Simulation summary

According to rev-vdW-DF2, a 5-atom Sb cluster on Si(100)-(2×1):H with one H on each dimer atom (best structure from the search, no reaction with the substrate) (remark: the same calculation in r2SCAN+rVV10 missed its lab check) has an E_b = (E_slab + n E_atom − E_cluster/slab)/n of 2.39 eV. According to DFT (PBEsol), a 4-atom Nb nanocluster on the clean (10-10) face of wurtzite-type ZnO (best structure from the search, no reaction with the substrate) (remark: the same calculation in r2SCAN+rVV10 missed its lab check; rests on an intact structure that is metastable against reacting with the surface; the program warned about an electronic state; the flat form isn't level) has an E_b = (E_slab + n E_atom − E_cluster/slab)/n of 5.62 eV. According to HSE06+D3(BJ)//r²SCAN+rVV10, the Sb_6 cluster supported on bare rutile TiO2(110) (best structure from the search, no reaction with the substrate) (remark: the same calculation in r2SCAN+rVV10 missed its lab check; depends on the slab's thickness) has an E_b = (E_slab + n E_atom − E_cluster/slab)/n of 2.68 eV and an E_frag (4 + 2 atoms, fragments adsorbed) of 1.35 eV. According to r²SCAN+rVV10, an adsorbed Bi3 cluster on the basal plane of monolayer 1T-SnS2 (best structure from the search, no reaction with the substrate) (remark: this method missed its lab check) has an E_b = (E_slab + n E_atom − E_cluster/slab)/n of 1.85 eV.